First-principles data

PET-OMat-S (machine-learned potential) run on AlInN₃Sc (P4mm) finished: energy of formation = -0.82 eV/atom
RPBE run on Co3PtSi8 (C2/m) (remark: doubtful: it includes the strain energy of another functional's geometry) finished: energy of formation = -0.35 eV/atom
MACE-MPA-0 (machine-learned potential) run on C₄GeSi₄Sn (P3m1) (remark: doubtful: it relaxed to a cell whose proportions differ from the given one's by over 8%) finished: energy of formation = 0.16 eV/atom
MACE-MPA-0 (machine-learned potential) run on Ga₃InN₄ (Cm) finished: energy of formation = -0.35 eV/atom
r²SCAN run on Pt₄ScZr (F-43m) (remark: doubtful: it includes the strain energy of another functional's geometry) finished: energy of formation = -0.94 eV/atom
MACE-MPA-0 (machine-learned potential) run on Ge₄PbSi₃ (P-4m2) finished: energy of formation = 0.12 eV/atom
PET-OMat-S (machine-learned potential) run on thallium gallium telluride (P-6m2) (remark: doubtful: it includes the strain energy of another functional's geometry) finished: energy of formation = -0.19 eV/atom
PET-OMat-S+D3(BJ) (machine-learned potential) run on CuILuSb (P3m1) finished: energy of formation = -0.33 eV/atom